crystal	system	theory	remark	result
Si diffusion along the coincidence interface of W(110) with N-terminated TiN(111)	matched at 14:13 surface cells, rotated by 0.8°, TiN strained by 0.8% and -2.2%	RPBE	the same calculation in r2SCAN missed its lab check; an idealized interface	migration barrier of the pair of substitutional Si and a vacancy on W sites (along [-111]) 2.67 eV; migration barrier of the pair of substitutional Si and a vacancy on W sites (along [1-12]) 2.67 eV
Si diffusion along the Σ17 (530)[001] symmetric tilt grain boundary in bcc W	-	GGA-PBEsol	the same calculation in r2SCAN missed its lab check	migration barrier of the pair of substitutional Si and a vacancy on W sites (along [3-50]) 2.03 eV; migration barrier of the Si interstitial or interstitialcy (along [001]) 2.03 eV; migration barrier of the Si interstitial or interstitialcy (along [3-50]) 3.17 eV